Computed values

tetragonal LiCaN<sub>4</sub> [No. 123] by DFT-r2SCAN -> rms electron velocity at the Fermi level 4.17 10⁵ m/s
triclinic VW<sub>6</sub>O<sub>12</sub> [No. 1] by Boltzmann equation in r2SCAN -> Wigner coherence term as a fraction of the total lattice thermal conductivity at room temperature (r2SCAN, Boltzmann transport) 1.79 %, mean relative phonon linewidth at room temperature (BTE, r2SCAN) 1.23 %
tetragonal Ti<sub>2</sub>Co<sub>2</sub>SnTe [No. 115] by r2SCAN+rVV10 -> average volume per atom 16.6 Å3/atom
monoclinic ordered TiGe<sub>0.25</sub>Si<sub>0.75</sub> [No. 11], (0 1 4) surface plane by DFT-r2SCAN -> surface formation energy 1.47 J/m2